Computed values

compound & symmetry & system & functional & remark & result \\
\hline
rhombohedral Cu3SeS & R3 & - & r2SCAN & - & volume 15.9 Å³ per atom \\
tetragonal ordered Cs1.5Rb0.5S & P-4m2 & at 0.5 GPa & PBEsol & - & lowest optical phonon at the zone centre (negative if imaginary) 41.09 cm⁻¹ \\
tetragonal cadmium telluride & P4_2/mnm & - & PBEsol & - & highest zone-centre vibration of the computed cell 159.7 cm⁻¹ \\
CrRh5 & Cmmm & - & r2SCAN & - & longitudinal speed of sound in a polycrystal 6.201 km/s; transverse speed of sound in a polycrystal 3.625 km/s; elastic Debye temperature 501.2 K \\
orthorhombic HfLi2K2Te4 & C222 & - & DD-RSH-CAM & - & computed smallest direct gap 3.081 eV \\
cubic AlNaCs2Br6 & Fm-3m & - & PET-OMat-S (machine-learned potential) & - & lowest optical phonon at the zone centre (negative if imaginary) 21.41 cm⁻¹ \\
cubic GaNiP & F-43m & - & PBEsol+DMFT & - & computed band gap 0.00 eV \\
orthorhombic InAuPd & Imma & - & PET-OMat-S (machine-learned potential) & - & lowest optical phonon at the zone centre (negative if imaginary) 27.38 cm⁻¹ \\
tetragonal GaAg2BS4 & I-4 & - & LDA & - & energy of formation -0.51 eV per atom \\
tetragonal Na2RbLiS2 & P4mm & - & PET-OMAD-S+D3(BJ) (machine-learned potential) & - & energy of formation -1.09 eV per atom \\
cubic RuV3 & Fm-3m & - & HSE06 & - & density of states within about 0.2 eV of the Fermi level 0.448 states/eV per atom; mean Fermi velocity 6.105 10⁵ m/s \\
orthorhombic TlCo3Mn2 & Cmmm & - & HISS & doubtful: it relaxed to a cell whose proportions differ from the given one's by over 8% & volume 15.8 Å³ per atom \\
rhombohedral Al2CaB2O7 & R32 & at 2 GPa & r2SCAN & - & lattice constant a 4.775 Å; lattice constant c 23.43 Å; density 2.451 g/cm³; mean distance to the nearest neighbour 1.527 Å; shortest distance from Ca to its first shell of neighbours 2.365 Å; longest distance from Ca to its first shell of neighbours 2.365 Å \\
Li2AgBiCl6 & R3 & - & PET-MAD-S 1.6+D3(BJ) (machine-learned potential) & - & bulk modulus 28 GPa \\
AlGe2Sb & I-42d & -0.8% biaxial strain in the (001) plane & HSE06 & - & strain normal to the (001) plane 0.655 % \\
trigonal In3NPAs & P3m1 & - & rev-vdW-DF2 & - & density of states within about 0.2 eV of the Fermi level 0.119 states/eV per atom \\